Computed values

compound; space group; functional; electronic permittivity by r2SCAN
orthorhombic BaSnS3; Pnma; r2SCAN meta-GGA; 6.82